* Co₂AuSn₄ (R-3m): r2SCAN meta-GGA density of states within about 0.2 eV of the Fermi level 0.481 states/eV per atom
* Ca4FeO5 (I4/m), (100) surface, 7.3 Å film: GGA-PBEsol density of states within about 0.2 eV of the Fermi level 0.362 states/eV per atom, spin polarisation near the Fermi level -99.16 %, largest spin moment on one atom 3.342 μB
* IrCoPtAl(1 1 0) surface (P4mm), 3.9 Å thin film: DFT-LDA density of states within about 0.2 eV of the Fermi level 1.191 states/eV per atom, largest spin moment on one atom 1.791 μB
* NiAu₈ (I4/mmm): GGA-PBEsol density of states within about 0.2 eV of the Fermi level 0.384 states/eV per atom
* Hf₂Ni₂Ga, thin film exposing the (101) face, ca. 12 Å thick, in the ordered crystal's own setting: HSE06 hybrid DFT density of states within about 0.2 eV of the Fermi level 0.486 states/eV per atom
* HfTaB₄ (P6/mmm): rMS-RPBEl density of states within about 0.2 eV of the Fermi level 0.212 states/eV per atom
* Sc₆Ga₂N(1 1 1) surface (Fm-3m), 15.0 Å thin film: r2SCAN meta-GGA density of states within about 0.2 eV of the Fermi level 0.954 states/eV per atom
* Ti₃Ir₂NiIn₂Al(0 1 0) surface (Amm2), 19.0 Å thin film: GGA-PBEsol density of states within about 0.2 eV of the Fermi level 0.683 states/eV per atom
* MoRu₂Ni₂(1 1 0) surface (I4mm), 3.7 Å thin film: v2-sregTM density of states within about 0.2 eV of the Fermi level 1.434 states/eV per atom
* Ti₃Ru(0 1 0) surface (Immm), 8.9 Å thin film: r2SCAN+rVV10 density of states within about 0.2 eV of the Fermi level 1.058 states/eV per atom
* Ba₂SrTaO₆(0 1 0) surface (C2/m), 9.1 Å thin film: HSE06 hybrid DFT density of states within about 0.2 eV of the Fermi level 0.492 states/eV per atom
* TaWMo₂(0 1 0) surface (Imm2), 4.5 Å thin film: r2SCAN+SOC density of states within about 0.2 eV of the Fermi level 1.223 states/eV per atom
* CoAgCu (C2/m): r2SCAN meta-GGA density of states within about 0.2 eV of the Fermi level 0.520 states/eV per atom, spin polarisation near the Fermi level -52.95 %, largest spin moment on one atom 1.953 μB
* Sc₂Sb, thin film exposing the (101) face, around 7 Å in thickness: v2-sregTM density of states within about 0.2 eV of the Fermi level 1.216 states/eV per atom
* Hf₂TaSe₆ (R-3), atomically thin sheet, 4-layer: v2-sregTM density of states within about 0.2 eV of the Fermi level 0.421 states/eV per atom
* Mg₅Pd₄Sn(1 1 0) surface (P4/mmm), 6.6 Å thin film: r2SCAN+D3(BJ)-ATM density of states within about 0.2 eV of the Fermi level 0.408 states/eV per atom
* YInBi2 (P4/mmm), (110) surface, 5.9 Å film: OFR2 density of states within about 0.2 eV of the Fermi level 0.554 states/eV per atom
* Ni₃Sn₂Sb₂(0 1 0) surface (Cm), 10.1 Å thin film: r2SCAN meta-GGA density of states within about 0.2 eV of the Fermi level 0.496 states/eV per atom
* YIrSn(0 0 1) surface (Pnma), 4.0 Å thin film: r2SCAN meta-GGA density of states within about 0.2 eV of the Fermi level 0.314 states/eV per atom
* Nb2Ru (I4/mmm), (001) surface, 9.6 Å film: optB88-vdW density of states within about 0.2 eV of the Fermi level 1.549 states/eV per atom
* Ta₂VW₃(1 1 0) surface (P4/mmm), 8.9 Å thin film: HSE06 hybrid DFT density of states within about 0.2 eV of the Fermi level 0.705 states/eV per atom
* La₃Bi₇(1 0 0) surface (Cmmm), 9.7 Å thin film: DFT-LDA density of states within about 0.2 eV of the Fermi level 0.540 states/eV per atom
* CaCu4P2 (P42/mnm), (001) surface, 5.6 Å film: GGA-PBEsol density of states within about 0.2 eV of the Fermi level 0.366 states/eV per atom
* LaRuNiGa₂(1 0 0) surface (P4/nmm), 8.7 Å thin film: MS-PBEl (remark: doubtful) density of states within about 0.2 eV of the Fermi level 0.545 states/eV per atom
* Ti₆Ta₂Mo(11-20) surface (P-3), 11.8 Å thin film: r2SCAN+SOC density of states within about 0.2 eV of the Fermi level 1.209 states/eV per atom
* Cu₂PS₄(1 0 1) surface (I-42m), 13.8 Å thin film: r2SCAN+D3(BJ) density of states within about 0.2 eV of the Fermi level 0.872 states/eV per atom
* Pt2GeSn (Pmmn): HSE06 hybrid DFT density of states within about 0.2 eV of the Fermi level 0.288 states/eV per atom
* Ta6Al7 (R-3m), (10-11) surface, 13.1 Å film: HSE06 hybrid DFT density of states within about 0.2 eV of the Fermi level 0.478 states/eV per atom
* ScZnIn₂(0 0 1) surface (Cmcm), 12.4 Å thin film: GGA-PBEsol density of states within about 0.2 eV of the Fermi level 0.734 states/eV per atom
* YRhAl₄Ge₂(11-20) surface (R-3m), 4.1 Å thin film: r2SCAN meta-GGA density of states within about 0.2 eV of the Fermi level 0.275 states/eV per atom
* Ti₆MoCu (I4/mmm): GGA-PBEsol density of states within about 0.2 eV of the Fermi level 1.198 states/eV per atom, shear modulus (Hill average) 51.61 GPa, Young's modulus (Hill average) 137.3 GPa, elastic constant C11 197.5 GPa, elastic constant C12 101.0 GPa, elastic constant C13 112.2 GPa
* Cu₅Sn(1 0 0) surface (Cmmm), 5.7 Å thin film: r2SCAN meta-GGA density of states within about 0.2 eV of the Fermi level 0.350 states/eV per atom